| Compound | Space group | System | Method | Remark | Result |
|---|---|---|---|---|---|
| ordered Hf₀.₅Zr₀.₅O₂ | Pc | nearest-neighbor N_{O}–N_{O} pair, polar orthorhombic phase, Hf and Zr in alternate (001) planes, charge +1, spin 1/2, on the O site with 1 Hf and 2 Zr at a mean 2.11 Å and the O site with 1 Hf and 2 Zr at a mean 2.11 Å, about C1 symmetry, nucleus: Zr with 6 O at 2.11 to 2.34 Å and 1 N at 2.19 Å, 3.03 Å from the atom with the most spin | HSE06 | - | ⁹¹Zr quadrupole coupling constant C_Q 22.8 MHz; asymmetry of the EFG tensor 0.69; net spin within the atom's Voronoi cell 0.038 electrons; s-orbital spin population in the atom's PAW sphere 0.011 electrons; p-orbital spin population in the atom's PAW sphere 0.004 electrons; N_d↑ − N_d↓ in the atom's PAW sphere 0.024 electrons |
| zircon-type ZrSiO₄ | - | nearest-neighbor Al_{Si}–Al_{Si} pair, charge -1, spin 1/2, about Cs symmetry, nucleus: Zr with 8 O at 2.08 to 2.32 Å, 2.22 Å from the atom with the most spin | PBEsol on HSE06 geometries | this charge is never the stable one | ⁹¹Zr quadrupole coupling constant C_Q 7.82 MHz; net spin within the atom's Voronoi cell -0.010 electrons |
| monoclinic ZrO₂ | - | nearest-neighbor Vac_{O}–Ta_{Zr} pair, charge 0, spin 1/2, on the O site with 4 Zr at a mean 2.21 Å, about C1 symmetry, nucleus: Zr with 6 O at 2.04 to 2.31 Å, 3.32 Å from the atom with the most spin | HSE06 | not checked against measurements | ⁹¹Zr quadrupole coupling constant C_Q -28.1 MHz; asymmetry of the EFG tensor 0.81 |